Calculated properties

HfTiSi (P4/nmm, no. 129) | DFT-LDA | density of states within about 0.2 eV of the Fermi level: 0.669 states/eV per atom
Ti3Au5 (P4/mmm), +2.25% shear strain between [001] and [100] | DFT (PBEsol) (remark: doubtful: the run may have ended in a false, metastable or unconverged electronic or spin state) | density of states within about 0.2 eV of the Fermi level: 0.925 states/eV per atom | largest spin moment on one atom: 0.003 μB
TiNb2S2Se4 (P3m1) | vdW-DF3-opt1 | density of states within about 0.2 eV of the Fermi level: 0.827 states/eV per atom
SrAl2HfO6 (P-6m2) | r2SCAN meta-GGA | density of states within about 0.2 eV of the Fermi level: 0.111 states/eV per atom
LaTeSe2O (P4/nmm), +0.75% biaxial strain in the (001) plane | DFT (PBEsol) | density of states within about 0.2 eV of the Fermi level: 0.167 states/eV per atom | energy relative to the unstrained cell: 1.319 meV/atom | mean in-plane stress, positive in tension: 1.318 GPa
Cr₇Ga (I4/mmm, no. 139) | BLYP (remark: doubtful) | density of states within about 0.2 eV of the Fermi level: 0.541 states/eV per atom | spin polarisation near the Fermi level: -2.48 % | largest spin moment on one atom: 1.239 μB
In₆Rh₂Pt (P-3m1, no. 164) | DFT (PBEsol) | density of states within about 0.2 eV of the Fermi level: 0.502 states/eV per atom
Ti₂SnS₃Se₃ (P3m1, no. 156), [1-100] axis strained uniaxially by -0.5% | r2SCAN+rVV10 | density of states within about 0.2 eV of the Fermi level: 0.134 states/eV per atom | energy relative to the unstrained cell: 0.181 meV/atom | uniaxial stress, positive in tension: -0.627 GPa
IrMn₇ (Fm-3m, no. 225) | r2SCAN meta-GGA | density of states within about 0.2 eV of the Fermi level: 0.729 states/eV per atom | spin polarisation near the Fermi level: -44.11 % | largest spin moment on one atom: 3.801 μB
Y₃Pd₂Al (P4/mmm, no. 123) | optB86b-vdW | density of states within about 0.2 eV of the Fermi level: 0.634 states/eV per atom
VWSiC₃ (P3m1, no. 156) | DFT-LDA | density of states within about 0.2 eV of the Fermi level: 0.464 states/eV per atom
C15 ZrCo₂ | HSE06 hybrid DFT | density of states within about 0.2 eV of the Fermi level: 0.877 states/eV per atom
hcp iron (P6₃/mmc, no. 194), +3.6% shear, axes [11-20] and [1-100] | r2SCAN meta-GGA | density of states within about 0.2 eV of the Fermi level: 1.150 states/eV per atom | mean Fermi velocity: 3.728 10⁵ m/s | energy relative to the unstrained cell: 8.269 meV/atom | shear stress: 7.327 GPa
Sc₂NO (R-3m, no. 166) | DFT (PBEsol) | density of states within about 0.2 eV of the Fermi level: 0.268 states/eV per atom | mean Fermi velocity: 6.759 10⁵ m/s
Ti₂Co₃Ni₂Al₃ (P4mm, no. 99), [100] axis strained uniaxially by +3% | r2SCAN meta-GGA | density of states within about 0.2 eV of the Fermi level: 0.515 states/eV per atom | spin polarisation near the Fermi level: 32.88 % | largest spin moment on one atom: 1.292 μB
Hf3InO (Cmcm), -1.5% biaxial strain in the (001) plane | DFT (PBEsol) | density of states within about 0.2 eV of the Fermi level: 0.446 states/eV per atom | energy relative to the unstrained cell: 7.035 meV/atom | mean in-plane stress, positive in tension: -4.483 GPa
Ta₄VWMn₂ (P4/mmm, no. 123), ε_biax = +3% in the (001) plane, all other strains zero | DFT (PBEsol) | density of states within about 0.2 eV of the Fermi level: 0.749 states/eV per atom | energy relative to the unstrained cell: 44.07 meV/atom | mean in-plane stress, positive in tension: 14.82 GPa
TlFeSe2 (C2/m), -3% uniaxial strain along [010] | TPSS (remark: not the ground state; doubtful) | density of states within about 0.2 eV of the Fermi level: 0.731 states/eV per atom
Zr5Ge (P-62m) | DFT (PBEsol) | density of states within about 0.2 eV of the Fermi level: 1.002 states/eV per atom | shear modulus (Hill average): 39.89 GPa | Young's modulus (Hill average): 106.5 GPa | elastic constant C11: 146.2 GPa | elastic constant C12: 76.82 GPa | elastic constant C13: 88.36 GPa
V₅MoC₄ (P4/m, no. 83) | AM05 | density of states within about 0.2 eV of the Fermi level: 0.503 states/eV per atom
Pb₂TiBiSe₆ (R-3, no. 148) | r2SCAN-L (remark: doubtful: the average over energy may be far from the value at the Fermi level itself, and can even change the other way) | density of states within about 0.2 eV of the Fermi level: 0.560 states/eV per atom
WMoIrCu (Pmm2, no. 25), P = 20 GPa | DFT-LDA | density of states within about 0.2 eV of the Fermi level: 0.640 states/eV per atom | mean Fermi velocity: 4.294 10⁵ m/s
SrPtGe₃ (I4mm, no. 107), -1.5% isotropic strain within the (001) plane | r2SCAN meta-GGA | density of states within about 0.2 eV of the Fermi level: 0.309 states/eV per atom | energy relative to the unstrained cell: 3.593 meV/atom | mean in-plane stress, positive in tension: -1.863 GPa
Sc₄RuCo (I422, no. 97), P = 2 GPa | r2SCAN+SOC | density of states within about 0.2 eV of the Fermi level: 0.917 states/eV per atom
CaMgGa4 (P6/mmm) | r2SCAN meta-GGA | density of states within about 0.2 eV of the Fermi level: 0.376 states/eV per atom
ordered GaTe₀.₅S₀.₅ (P4/mmm, no. 123) | optB88-vdW | density of states within about 0.2 eV of the Fermi level: 0.367 states/eV per atom | mean Fermi velocity: 8.637 10⁵ m/s
Pd₂CuIn (P4/mmm, no. 123), -1% isotropic strain within the (110) plane | r2SCAN+SOC | density of states within about 0.2 eV of the Fermi level: 0.204 states/eV per atom | mean Fermi velocity: 6.443 10⁵ m/s
CePd₂Zn₃ (P6/mmm, no. 191) | MS1 | density of states within about 0.2 eV of the Fermi level: 1.171 states/eV per atom | spin polarisation near the Fermi level: 54.56 % | largest spin moment on one atom: 0.813 μB
HgBe₂SeTe₂ (C222, no. 21) | r2SCAN-L | density of states within about 0.2 eV of the Fermi level: 0.018 states/eV per atom
PtIr₃Al₄ (Im-3m, no. 229) | DFT (PBEsol) | density of states within about 0.2 eV of the Fermi level: 0.540 states/eV per atom
InSb (indium antimonide) (P6₃/mmc, no. 194), P = 1 GPa | HSE06 hybrid DFT | density of states within about 0.2 eV of the Fermi level: 0.396 states/eV per atom
monoclinic trinickel tetraselenide | r2SCAN+rVV10 | density of states within about 0.2 eV of the Fermi level: 0.553 states/eV per atom